Computed values

## La2Mg5Si3 (P4mm)
WC results
DOS near E_F (about ±0.2 eV): 0.417 states/eV per atom

## orthorhombic GeMoV2 (Ama2, orthorhombic)
PBEsol results
DOS near E_F (about ±0.2 eV): 0.678 states/eV per atom

## trigonal CoPd2Si4Ti2 (P-3m1, trigonal), +1.6% [11-20] uniaxial strain
HSE06 results
DOS near E_F (about ±0.2 eV): 0.482 states/eV per atom
energy difference ΔE with respect to the unstrained lattice: 1.633 meV atom⁻¹
uniaxial stress σ (positive in tension): 1.901 GPa

## infinite-layer CuO2Sr, at 2 gigapascals
HSE06 results
DOS near E_F (about ±0.2 eV): 0.139 states/eV per atom

## orthorhombic Ag3Al2Cu (Amm2, orthorhombic)
AM05 results
DOS near E_F (about ±0.2 eV): 0.256 states/eV per atom

## tetragonal Ge2NiPd (P4mm, tetragonal), in the unit cell of PdNiSi2
LDA results
DOS near E_F (about ±0.2 eV): 0.281 states/eV per atom
average band velocity magnitude at E_F: 6.659 10⁵ m/s

## Sn2ZrSe5Te (P3m1)
HSE06 results
DOS near E_F (about ±0.2 eV): 0.090 states/eV per atom

## tetragonal Al8Au (I4/mmm, tetragonal), +0.75% isotropic strain within the (100) plane
PBEsol results
DOS near E_F (about ±0.2 eV): 0.337 states/eV per atom
energy difference ΔE with respect to the unstrained lattice: 0.939 meV atom⁻¹
⟨σ_∥⟩ (tension positive): 1.211 GPa

## rhombohedral Fe3MnSi4 (R3, rhombohedral), -1.6% isotropic strain within the (0001) plane
PBEsol results
DOS near E_F (about ±0.2 eV): 0.778 states/eV per atom
electron spin polarization in an energy window around E_F: -18.86 %
⟨σ_∥⟩ (tension positive): -8.636 GPa

## tetragonal Hf8Ni (I4/mmm, tetragonal)
r²SCAN results
DOS near E_F (about ±0.2 eV): 1.414 states/eV per atom

## tetragonal Ge3MoRu4 (I4/mmm, tetragonal)
PBEsol+SOC results
DOS near E_F (about ±0.2 eV): 0.809 states/eV per atom
max. atomic spin moment m_s: 1.011 μB
largest absolute orbital contribution to an atom's magnetic moment: 0.030 μB

## quaternary Heusler CoFeGaMn (F-43m, cubic), +1.5% isotropic strain within the (001) plane
PBEsol results
DOS near E_F (about ±0.2 eV): 0.951 states/eV per atom
average band velocity magnitude at E_F: 1.096 10⁵ m/s
electron spin polarization in an energy window around E_F: 90.39 %
max. atomic spin moment m_s: 2.436 μB
energy difference ΔE with respect to the unstrained lattice: 1.084 meV atom⁻¹
⟨σ_∥⟩ (tension positive): 2.032 GPa

## Sc4PdPtAl2 (Pmm2)
r2SCAN-L results
DOS near E_F (about ±0.2 eV): 0.801 states/eV per atom

## hexagonal ordered Zr3Ge0.5Si0.5 (P-6m2, hexagonal)
PBEsol results
DOS near E_F (about ±0.2 eV): 0.710 states/eV per atom

## trigonal Se2Sn3Te4 (P-3m1, trigonal)
HSE06+D3(BJ) results
DOS near E_F (about ±0.2 eV): 0.445 states/eV per atom

## monoclinic NbPdSe6Ta (Cm, monoclinic)
HSE06 results
DOS near E_F (about ±0.2 eV): 0.128 states/eV per atom

## hexagonal InPd2Te (P-6m2, hexagonal)
OFR2 results
DOS near E_F (about ±0.2 eV): 0.533 states/eV per atom
average band velocity magnitude at E_F: 5.034 10⁵ m/s

## monoclinic Ag2Ni (C2/m, monoclinic), at 16 gigapascals
HSE06 results
remark: doubtful: the cell isn't fully relaxed
DOS near E_F (about ±0.2 eV): 0.255 states/eV per atom
electron spin polarization in an energy window around E_F: -17.20 %
max. atomic spin moment m_s: 0.944 μB

## tetragonal Ag5Ni4 (I4/mmm, tetragonal)
r²SCAN results
DOS near E_F (about ±0.2 eV): 0.563 states/eV per atom
electron spin polarization in an energy window around E_F: -47.72 %
Voigt–Reuss–Hill shear modulus: 43.76 GPa
Hill Young's modulus E_H: 117.8 GPa
elastic constant C11: 189.5 GPa
elastic constant C12: 76.62 GPa

## tetragonal AuBa5Zn4 (P4/mmm, tetragonal)
WC results
DOS near E_F (about ±0.2 eV): 0.741 states/eV per atom

## tetragonal Cl4FK2V (P4/mmm, tetragonal)
LDA results
DOS near E_F (about ±0.2 eV): 0.540 states/eV per atom
electron spin polarization in an energy window around E_F: 100 %
max. atomic spin moment m_s: 1.457 μB

## rhombohedral Hg2PbSe4Sn (R3m, rhombohedral)
LDA results
DOS near E_F (about ±0.2 eV): 0.195 states/eV per atom

## tetragonal Ce2O2Te (cerium oxytelluride) (I4/mmm, tetragonal)
PBEsol results
DOS near E_F (about ±0.2 eV): 2.516 states/eV per atom
electron spin polarization in an energy window around E_F: 99.12 %

## cubic RuZn7 (Fm-3m, cubic), +1% [001] uniaxial strain
r²SCAN results
DOS near E_F (about ±0.2 eV): 0.467 states/eV per atom
uniaxial stress σ (positive in tension): 1.097 GPa